First-principles data

According to SOGGA, monoclinic SnZrHf2Se8 [#12] (remark: doubtful: it includes the strain energy of another functional's geometry) has a formation energy of -1.02 eV/atom.
At the HSE06 hybrid DFT level, orthorhombic Al2GaPSb2 [#44] shows a lattice constant a of 4.191 Å, a lattice constant b of 12.57 Å, a lattice constant c of 5.925 Å, a density of 4.237 g/cm³, a mean distance to the nearest neighbour of 2.475 Å and a mean distance from Ga to its 4 nearest neighbours of 2.554 Å.